First-principles data

Task: estimate the HSE06 result for a calcium–hafnium defect pair (Ca_Al–Hf_Al) in alpha-Al2O3 (R-3c, No. 167) (charge +1, spin 1/2, about C1 symmetry, nucleus: O with 3 Al at 1.86 to 1.94 Å, 1 O at 2.12 Å and 1 Ca at 2.13 Å, 2.12 Å from the atom with the most spin).
Answer: principal component of A(¹⁷O) with the smallest absolute value 1.08 MHz, ¹⁷O A-tensor eigenvalue of intermediate magnitude 1.61 MHz, ¹⁷O HFC principal value Aii (greatest in magnitude) -218 MHz and core spin-polarisation contribution to A_iso(¹⁷O) 60.9 MHz

Task: estimate the HSE06 result for a nitrogen–tantalum defect pair (N_O–Ta_Hf) in monoclinic HfO2 (P21/c, No. 14) (charge -1, spin 1/2, on the O site with 4 Hf at a mean 2.20 Å, about C1 symmetry, nucleus: O with 2 Hf at 2.03 to 2.12 Å and 1 Ta at 2.09 Å, 2.09 Å from the atom with the most spin).
Answer: principal component of A(¹⁷O) with the smallest absolute value 0.24 MHz, ¹⁷O A-tensor eigenvalue of intermediate magnitude 6.40 MHz, ¹⁷O HFC principal value Aii (greatest in magnitude) 6.89 MHz and core spin-polarisation contribution to A_iso(¹⁷O) 0.13 MHz